Simulation summary

The initial uptake of dichlorobis(cyclopentadienyl)hafnium after the inhibitor (dimethylamino)trimethylsilane (100 Pa; a full layer wherever it stays) on clean Cu(111) surface versus an a-SiO2 surface with 4.1 OH groups per nm² (10 Pa precursor partial pressure) was studied in transition-state theory on optB88-vdW//r2SCAN+rVV10 (no better than guessing on published processes) (remark: r2SCAN+rVV10 missed its lab check on sticking probabilities; first steps on ideal surfaces, not a film's selectivity; one patch of a glass that a learned potential made; the limits are for a further step that takes 1 s or no time; the reference surface relaxed to a lower form; the slab has a lower form; this approach missed its lab check on selectivity; uptake on Cu(111) may be too high; uptake on SiO2 may be too high), where its minimum log10 ratio of the uptake rate on Cu(111) to that on SiO2 at 150 °C equals 20.4, its minimum log10 ratio of the uptake rate on Cu(111) to that on SiO2 at 250 °C equals 14.7, its upper limit of log10 of the uptake rate on Cu(111) over that on SiO2 at 150 °C equals 27.7 and its upper limit of log10 of the uptake rate on Cu(111) over that on SiO2 at 250 °C equals 22.8.